Calculated properties

CaMgSn₂Se₄ in P2/m by r²SCAN+rVV10 → calcium electric field gradient (V_zz) 0.50 ×10²¹ V/m², Ca-site field-gradient asymmetry parameter 0.67, magnitude of C_Q(Ca) 0.498 MHz, frequency of the uppermost Ca NQR line 0.102 MHz, magnesium electric field gradient (V_zz) 0.106 ×10²¹ V/m², Mg-site field-gradient asymmetry parameter 0.87
SrAs in Pbca by r²SCAN+rVV10 → strontium electric field gradient (V_zz) 5.07 ×10²¹ V/m², Sr-site field-gradient asymmetry parameter 0.09, magnitude of C_Q(Sr) 37.4 MHz, frequency of the uppermost Sr NQR line 6.22 MHz, arsenic electric field gradient (V_zz) 29.0 ×10²¹ V/m², As-site field-gradient asymmetry parameter 0.05
Fe5SiC in Cmc21 by DFT (r2SCAN) → silicon electric field gradient (V_zz) 2.33 ×10²¹ V/m², Si-site field-gradient asymmetry parameter 0.96
MgBeS2 in I-42d by DFT (r2SCAN) → magnesium electric field gradient (V_zz) 0.91 ×10²¹ V/m², Mg-site field-gradient asymmetry parameter 0.00, magnitude of C_Q(Mg) 4.36 MHz, frequency of the uppermost Mg NQR line 1.31 MHz, beryllium electric field gradient (V_zz) -0.032 ×10²¹ V/m², Be-site field-gradient asymmetry parameter 0.00
Ba2WS5 in I4mm by r²SCAN+rVV10 → barium electric field gradient (V_zz) 1.96 ×10²¹ V/m², Ba-site field-gradient asymmetry parameter 0.68, magnitude of C_Q(Ba) 11.2 MHz, frequency of the uppermost Ba NQR line 5.99 MHz, tungsten electric field gradient (V_zz) 24.3 ×10²¹ V/m², W-site field-gradient asymmetry parameter 0.00
C₉H₈O₄S in P1̄ by r²SCAN+rVV10 → sulfur electric field gradient (V_zz) -23.3 ×10²¹ V/m², S-site field-gradient asymmetry parameter 0.84, magnitude of C_Q(S) 39.1 MHz, frequency of the uppermost S NQR line 21.8 MHz
Nb₄GaSnC₂ in P6̄m2 by DFT (r2SCAN) → gallium electric field gradient (V_zz) -13.7 ×10²¹ V/m², Ga-site field-gradient asymmetry parameter 0.00, magnitude of C_Q(Ga) 56.4 MHz, frequency of the uppermost Ga NQR line 28.2 MHz, tin electric field gradient (V_zz) -25.4 ×10²¹ V/m², Sn-site field-gradient asymmetry parameter 0.00
La₄AgGa in P4/mcc by DFT (r2SCAN) → lanthanum electric field gradient (V_zz) -19.3 ×10²¹ V/m², La-site field-gradient asymmetry parameter 0.38, magnitude of C_Q(La) 96.3 MHz, frequency of the uppermost La NQR line 20.3 MHz, silver electric field gradient (V_zz) -6.43 ×10²¹ V/m², Ag-site field-gradient asymmetry parameter 0.00
TeS2O8 in C2/m by r²SCAN+rVV10 → tellurium electric field gradient (V_zz) 12.1 ×10²¹ V/m², Te-site field-gradient asymmetry parameter 0.62, sulfur electric field gradient (V_zz) -4.76 ×10²¹ V/m², S-site field-gradient asymmetry parameter 0.12, magnitude of C_Q(S) 7.99 MHz, frequency of the uppermost S NQR line 4.00 MHz
RbNaAl2Br8 in R-3 by r²SCAN+rVV10 → rubidium electric field gradient (V_zz) -0.55 ×10²¹ V/m², Rb-site field-gradient asymmetry parameter 0.00, magnitude of C_Q(Rb) 1.77 MHz, frequency of the uppermost Rb NQR line 0.885 MHz, sodium electric field gradient (V_zz) -0.082 ×10²¹ V/m², Na-site field-gradient asymmetry parameter 0.00
Ba₃Mg₂Au₄In₂ in P3̄m1 by DFT (r2SCAN) → indium electric field gradient (V_zz) 19.1 ×10²¹ V/m², In-site field-gradient asymmetry parameter 0.00, magnitude of C_Q(In) 357 MHz, frequency of the uppermost In NQR line 59.4 MHz
YNiSi₂ in R3̄m by DFT (r2SCAN) → yttrium electric field gradient (V_zz) 2.24 ×10²¹ V/m², Y-site field-gradient asymmetry parameter 0.00, nickel electric field gradient (V_zz) -2.81 ×10²¹ V/m², Ni-site field-gradient asymmetry parameter 0.00, magnitude of C_Q(Ni) 11.0 MHz, frequency of the uppermost Ni NQR line 5.50 MHz
Sn3GeS4 in Pm by r²SCAN+rVV10 → germanium electric field gradient (V_zz) -8.64 ×10²¹ V/m², Ge-site field-gradient asymmetry parameter 0.27, magnitude of C_Q(Ge) 40.9 MHz, frequency of the uppermost Ge NQR line 6.78 MHz
Ba₂YS₃ in C2/m by r²SCAN+rVV10 → yttrium electric field gradient (V_zz) 1.07 ×10²¹ V/m², Y-site field-gradient asymmetry parameter 0.37
Rb₂AgHg in P2₁/m by DFT (r2SCAN) → silver electric field gradient (V_zz) -3.46 ×10²¹ V/m², Ag-site field-gradient asymmetry parameter 0.70
PbBiO(PO4) in P-1 by DFT (r2SCAN) → lead electric field gradient (V_zz) -12.2 ×10²¹ V/m², Pb-site field-gradient asymmetry parameter 0.77, bismuth electric field gradient (V_zz) -76.6 ×10²¹ V/m², Bi-site field-gradient asymmetry parameter 0.37, magnitude of C_Q(Bi) 782 MHz, frequency of the uppermost Bi NQR line 129 MHz